DFT results

Mg3MoN4 (space group C2/m) by GW (G₀W₀@r2SCAN) → theoretical E_g (direct) 3.61 eV, Z(VBM) 0.75, QP weight at the CBM 0.78, theoretical fundamental gap including spin–orbit effects 3.14 eV, theoretical lowest direct energy gap with spin–orbit effects 3.61 eV